Crystal	Symmetry	Case	Theory	Remark	Result
(101) surface of α-cristobalite SiO2 with a single-silanol density of 4.9 nm⁻²	-	Cl atom (in Cl3HfMgO; bonded to Hf; accepting an H bond from O; one of 2 alike) of the adsorbed product of the step Mg-O-H* + HfCl4 → Mg-O-HfCl3* + HCl (earlier: MgCp2 binds at O-H and loses Cp as CpH, then H2O replaces the grafted group's Cp with OH, releasing CpH), coverage = 0.61/nm2	r2SCAN ΔSCF on r2SCAN+rVV10 geometries	its lab check passed, but had no case like this; the product may have lower forms	Cl 2p3/2 XPS binding energy referred to the vacuum level of the surface before adsorption and calibrated to a single measured peak 205.12 eV
vapor-phase Nb(NH2) splitting into one niobium atom and NH2	-	-	ωB97M-V//ωB97X-D3(BJ)	not checked against measurements	bond cleavage energy at 0 K 3.84 eV
amorphous GaZnO_x (Ga/Zn = 5/1)	-	Ga atom (neighbours O at 1.79, 1.87, 1.87, 2.03 and 2.22 Å; nearest metal Ga at 3.11 Å), defect-free, melt-quenched sample 1	r2SCAN ΔSCF	not checked against measurements; a learned potential made the glass	gallium 2p core-level binding energy minus its mean value in the film without defects -0.41 eV
O at the Σ17 (410) symmetric tilt grain boundary ([001] tilt axis) in fcc Cu	-	solute at the most compressed Cu site of the GB, 1 atom per 0.79 nm²	r2SCAN	this method missed its lab check	E_seg relative to an interstitial site in bulk Cu (negative if bound) -0.74 eV
GaN (gallium nitride)	-	F in an interstitial position, defect charge of -1	r2SCAN	-	Ga Bader charge (mean of 3 atoms, 2.0 Å from defect centre) 1.69 e; N Bader charge (mean of 3 atoms, 2.3 Å from defect centre) -1.58 e; N Bader charge (mean of 3 atoms, 2.4 Å from defect centre) -1.61 e; Ga Bader charge (mean of 3 atoms, 2.6 Å from defect centre) 1.61 e; Ga Bader charge (mean of 3 atoms, 3.8 Å from defect centre) 1.61 e
otherwise H-terminated Ge(001)-(2×1)	-	reaction B(CH3)3(g) → B(CH3)2* + CH3* (dissociative adsorption) at the two atoms of one dimer (bare Ge and bare Ge), 2.56 nm² surface cell	rev-vdW-DF2//r2SCAN+rVV10	r2SCAN+rVV10 missed its lab check on barriers	activation barrier relative to the adsorbed state 0.51 eV; TS energy vs. separated reactants 0.14 eV; reverse reaction barrier 1.16 eV; overall activation energy, largest rise from any state to a later one 0.51 eV
amorphous Al2O3 surface with OH at an areal density of 7.2 nm⁻²	-	Cl atom (bonded to Al; accepting an H bond from O; one of 2 alike) of intact adsorbed AlMeCl2, coverage = 0.90/nm2	r2SCAN ΔSCF on r2SCAN+rVV10 geometries	not checked against measurements; one small patch, and a learned potential made the glass; the surface is metastable, as it has a lower form	core-level Cl 2p3/2 binding-energy shift (relative to Cl bonded to Al in gaseous AlMeCl2) -1.53 eV; initial-state part of the Cl 2p3/2 shift (relative to Cl bonded to Al in gaseous AlMeCl2) -0.57 eV; final-state (screening) part of the Cl 2p3/2 shift (relative to Cl bonded to Al in gaseous AlMeCl2) -0.96 eV
the gas-phase dissociation ZnMe(NEtMe)⁻ → ZnMe⁻ + NEtMe	-	-	ωB97M-V//ωB97X-D3(BJ)	not checked against measurements; the ion is at best metastable	dissociation energy at 0 K 1.80 eV
rock-salt ZrN	Fm-3m	Ir on Zr's site	PBEsol	a doubtful electronic state; not checked against measurements	hydrostatic strain-induced shift in formation energy at ΔV/V = -1.5% -79 meV; hydrostatic strain-induced shift in formation energy at ΔV/V = +1.5% 73 meV; strain-induced shift in formation energy, uniaxial stress along [100], ε = -1% -43 meV; strain-induced shift in formation energy, uniaxial stress along [100], ε = +1% 24 meV
HfO2	Pca21	Ti on Hf's site, net spin 1 μB at charge -1 and 2 μB at charge -2	r2SCAN	this method missed its lab check	transition level ε(−/2−) measured from the VBM 4.36 eV; transition level ε(−/2−) measured down from the CBM 0.57 eV
MoOCl4* + B* → MoOCl3* + BCl* on Mo(110)	-	-	harmonic transition-state theory on rev-vdW-DF2	this method missed its lab check on barriers; the barrier may be far too high, as the path may not begin at the reactant's lowest pose	lg(k_f/s⁻¹) at 200 °C, site-normalised, unit coverages 5.1; lg(k_f/s⁻¹) at 300 °C, site-normalised, unit coverages 6.5; lg(k_f/s⁻¹) at 400 °C, site-normalised, unit coverages 7.4; log10(k_rev/s⁻¹) at 300 °C, per site at unit coverages 2.8
oxygen vacancy near the a-SiO2/a-InGaZnO4 interface (model 2)	-	6.4 Å into the amorphous InGaZnO4 from interface 2, total charge +1, reaction: H in the O vacancy → the vacancy + H on a nearby anion	HSE06 + transition-state theory with a kT/h prefactor	one path at one site in one model; not checked against measurements	log10 of the ZPE-corrected forward rate constant in s⁻¹ at 125 °C -10.6; log10 of the ZPE-corrected forward rate constant in s⁻¹ at 400 °C -0.8; log10 k_r (s⁻¹, ZPE-corrected, T = 125 °C) -3.7; log10 k_r (s⁻¹, ZPE-corrected, T = 400 °C) 3.3